Computed values

Task: estimate the r2SCAN+rVV10 result for H2O adsorbed on clean cubic TaN(100) (distorted) (adsorbed without dissociation, 0.65/nm²) (remark: the thin slab distorts; the surface is metastable, as it has a lower form; at best metastable, as a reacted form is lower in r2SCAN+rVV10).
Answer: d_min(O_ads-Ta_surf) 2.26 angstrom and largest Δd(O-H) on adsorption 0.019 angstrom